Calculated properties

## monoclinic As₃Ba₆P (space group P2₁/c), neutral missing P atom, P-rich chemical potentials
r2SCAN+rVV10 results
remark: Another defect let the crystal relax to a form that is 10 meV per atom lower, so the crystal is unstable at 0 K
unrelaxed formation energy: 3.25 eV

## half-Heusler NiSbSc, neutral missing Ni atom, Ni-rich chemical potentials
r2SCAN meta-GGA results
unrelaxed formation energy: 1.17 eV
change of net moment: 0.0 μB